{"formula": "CaMg₃Rh₄N₄", "sg": "I-42m", "xc": "GGA-PBEsol", "mean density of states in a window of roughly ±0.4 eV centred on E_F [states/eV per atom]": 0.379, "isotropic shear modulus μ (Hill approximation) [GPa]": 43.16, "aggregate Young's modulus Y (VRH) [GPa]": 117.2, "energy of mixing ΔE_mix (reference states: CaRhN and MgRhN, both in space group P42/mmc) [meV per atom]": -0.216, "ν_H": 0.358}
{"formula": "ordered Hf₀.₂₅Zr₀.₇₅O₂", "sg": "P1", "xc": "revPBE0", "remark": "doubtful: it includes the strain energy of another functional's geometry", "energy of mixing ΔE_mix (reference states: HfO₂ and ZrO₂, both in space group Pca21) [meV per atom]": 0.366}
{"formula": "TaWSi2", "sg": "Amm2", "xc": "GGA-PBEsol", "lowest Γ-point phonon frequency excluding acoustic modes (imaginary reported as negative) [cm^-1]": 124.3, "electron-phonon mass enhancement parameter λ": 0.622, "electronic mean free path at T = 300 K [nm]": 3.479}
{"formula": "TiWCu", "sg": "P4/nmm", "case": "+3.6% equibiaxial strain in (110)", "xc": "r2SCAN meta-GGA", "cell volume per atom [Å³/atom]": 15.2}
{"formula": "Al₂O₃", "sg": "R3m", "case": "+1.5% equibiaxial strain in (0001)", "xc": "BLYP+D3(BJ)", "calculated VBM–CBM gap [eV]": 4.12, "observed": "unstrained Al2O3 (α, R-3c): band gap 8.8 eV (direct)"}
{"formula": "BaTiS3", "sg": "R-3c", "xc": "r2SCAN+D3(BJ)-ATM", "remark": "doubtful: the gap is so narrow that the bands may be inverted", "conduction-band effective mass [m₀]": 0.27}
{"formula": "LaAg₂Au₂In", "sg": "Imm2", "xc": "DFT-LDA", "remark": "doubtful: it includes the strain energy of another functional's geometry", "E_form [eV/atom]": -0.40}
{"formula": "CaAu2Sn2", "sg": "I4/mmm", "xc": "PET-OMat-S (machine-learned potential)", "cell volume per atom [Å³/atom]": 25.6}
{"formula": "Ba₃Fe₂S₆", "sg": "I4/mmm", "xc": "PET-OMat-S (machine-learned potential)", "remark": "not the ground state; without LO-TO splitting", "highest optical phonon frequency at Γ [cm^-1]": 345}
{"formula": "ZrTiSnS6", "sg": "P3m1", "case": "+2% uniaxial strain along [11-20]", "xc": "rVV10", "remark": "doubtful: the cells may differ in a second way, such as a distortion that only some of them made, so their differences needn't come from the stated change", "lowest Γ-point phonon frequency excluding acoustic modes (imaginary reported as negative) [cm^-1]": -42.45}
{"formula": "Ca₄AsSe₂Cl", "sg": "I4/mmm", "xc": "PBE0", "bulk modulus B_0 [GPa]": 44}
{"formula": "CaRh₂GaSi", "sg": "I4mm", "xc": "OFR2", "mean density of states in a window of roughly ±0.2 eV centred on E_F [states/eV per atom]": 0.412}
{"formula": "B₃N₂P", "sg": "Imm2", "xc": "HSE06 hybrid DFT", "calculated VBM–CBM gap [eV]": 1.68}
{"formula": "B3AlN2As2", "sg": "Cm", "xc": "BLYP", "cell volume per atom [Å³/atom]": 11.6}
{"formula": "RhPtZnCd", "sg": "Pmmm", "xc": "HSE06 hybrid DFT", "remark": "without LO-TO splitting", "highest optical phonon frequency at Γ [cm^-1]": 235}
{"formula": "YFe2SiP", "sg": "I4mm", "xc": "DFT-LDA", "remark": "doubtful: it includes the strain energy of another functional's geometry", "E_form [eV/atom]": -1.06}